DFT results

r2SCAN+rVV10 gives the reaction Si-O + H2 → Si-H + H-O of one molecule with one Si-O bond in amorphous SiOₓ with x = 1.75 (modelled as Si40O70) (at one 1.61 Å bond picked as typical, with the attacked Si bonded to 4 O, and the leaving O to 2 Si at an angle of 123° to the bond, with the molecule beside it, before it reacts) (remark: the glass is a bond-switching model) a q_Bader(attacked Si) of 3.27 e, a Bader charge q(O) of the leaving atom of -1.62 e, a partial charge (Bader) on the attacking H of the molecule of -0.01 e and a Bader charge on the transferred H atom of 0.01 e.
r2SCAN+rVV10 predicts that the reaction Si-F + H2S → Si-SH + HF of one molecule with one Si-F bond in fluorosilicate glass (SiOF) with 7 atomic percent fluorine (model composition Si36F8O68) (at one 1.58 Å bond picked for a low transition state, with the attacked Si bonded to 1 F and 3 O, and the leaving F to 1 Si, before the molecule comes) (remark: the glass is a bond-switching model) has a q_Bader(attacked Si) of 3.28 e and a Bader charge q(F) of the leaving atom of -0.84 e.
r2SCAN+rVV10 gives the reaction Si-H + CH3OH → Si-OCH3 + H2 of one molecule with one Si-H bond in amorphous Si:H at 10 at.% H concentration (cell composition H12Si108) (at one 1.5 Å bond picked for a low transition state, with the attacked Si bonded to H at 1.50, Si at 2.32, Si at 2.36 and Si at 2.37 Å, and the leaving H to 1 Si, before the molecule comes) (remark: a learned potential made the glass) a q_Bader(attacked Si) of 0.71 e and a Bader charge q(H) of the leaving atom of -0.63 e.
r2SCAN+rVV10 predicts that the reaction Si-H + H2S → Si-SH + H2 of one molecule with one Si-H bond in a-SiC:H with 42 at.% H (modeled as Si40C44H60) (at one 1.51 Å bond picked as typical, with the attacked Si bonded to 1 H and 3 C, and the leaving H to 1 Si, at the transition state) (remark: the glass is a bond-switching model) has a q_Bader(attacked Si) of 2.68 e, a Bader charge q(H) of the leaving atom of -0.30 e, a partial charge (Bader) on the molecule's S of -0.43 e and a Bader charge on the transferred H atom of 0.15 e.